Simulation summary

With r²SCAN, we obtain for La3YO in Pm-3m a direction-averaged Drude plasma frequency of 4.028 eV and an orientation-averaged ρλ product of 15.00 10⁻¹⁶ Ω m².

Calculations on CaZn$_{2}$Ge$_{2}$ in C2/m with PBEsol yield a resistivity ρ at 300 K of 58.6 micro-ohm cm.

Calculations on ScAgO2 in P63/mmc (-0.5% biaxial strain in the (0001) plane) with r²SCAN yield an electron band mass of 0.59 m0.

Calculations on Mg3Cd3Se2Te4 in P3m1 (+0.5% biaxial strain in the (0001) plane) with GW (G0W0@r²SCAN) yield a theoretical E$_{g}$ of 2.07 eV.